monoclinic ThTl3Br7 (Cm) | r2SCAN+rVV10 | shortest Th–Br distance: 2.84 Å | shortest Tl–Br distance: 3.10 Å
triclinic LiMnO5P (P-1) | r2SCAN+U | one-dimensional rms displacement of Li atoms at 298 K: 0.174 Å | one-dimensional rms displacement of Mn atoms at 298 K: 0.058 Å | one-dimensional rms displacement of P atoms at 298 K: 0.060 Å | one-dimensional rms displacement of O atoms at 298 K: 0.082 Å
monoclinic GaCsS3 (P2_1/c) | r2SCAN+rVV10 | upper limit of the phonon spectrum: 490 cm-1 | average phonon frequency ⟨ω⟩: 189 cm-1 | equivalent Debye temperature for the first phonon frequency moment: 364 K | width of the largest phonon bandgap: 117 cm-1 | phonon zero-point energy EZP: 35.2 meV per atom | specific isochoric heat capacity cv at T = 298 K: 0.379 J/g·K
hexagonal CrGaLa3S7 (P6_3) | DFT-r2SCAN | shortest Ga–S distance: 2.23 Å | shortest Cr–S distance: 2.54 Å | shortest La–S distance: 2.88 Å
orthorhombic ZnK2Ge2O6 (C222_1) | DFT-HSE06 | ε∞: 2.69 | refractive index: 1.64 | double refraction: 0.030 | normal-incidence reflectance below the band gap: 0.059 | electronic polarizability αe: 14.6 Å³ per formula unit
tetragonal Bi2Mn2Ba (I4/mmm), temp. 300 K | r2SCAN+rVV10 | cutoff frequency for 50% of the phonon heat transport: 36 cm-1 | cutoff frequency for 90% of the phonon heat transport: 82 cm-1
half-Heusler IrZrAs | DFT-r2SCAN | C11: 246 GPa | C12: 132 GPa | C44: 76.1 GPa
Na5PaS5 (C2/m), at 600 K | DFT-r2SCAN | median phonon mean free path for heat conduction: 12 nm | κ-weighted median phonon speed: 2.2 km s⁻¹ | median lifetime of heat-carrying phonons: 5.2 ps
pyrochlore lanthanum stannate, temp. 600 K | DFT-r2SCAN | median phonon mean free path for heat conduction: 45 nm | κ-weighted median phonon speed: 3.3 km s⁻¹ | median lifetime of heat-carrying phonons: 12 ps
orthorhombic silver sulfide (Cmcm), holes | HSE06 with spin–orbit coupling | Seebeck coefficient at 300 K and a carrier concentration of 1e+18 cm⁻³: 625 μV/K | Seebeck coefficient at 300 K and a carrier concentration of 1e+19 cm⁻³: 428 μV/K | Seebeck coefficient at 300 K and a carrier concentration of 1e+20 cm⁻³: 235 μV/K | Seebeck coefficient at 300 K and a carrier concentration of 1e+21 cm⁻³: 85 μV/K
triclinic WLiNa3O5 (P-1) | DFT-HSE06 | ε∞: 3.09 | refractive index: 1.76 | double refraction: 0.077 | normal-incidence reflectance below the band gap: 0.075 | electronic polarizability αe: 11.1 Å³ per formula unit
cubic Sn12SrRb10 (I-43m), temp. 300 K | DFT-r2SCAN | phonon frequency below which 50% of the heat is carried for a grain size of 100 nm: 18 cm-1 | phonon frequency below which 90% of the heat is carried for a grain size of 100 nm: 52 cm-1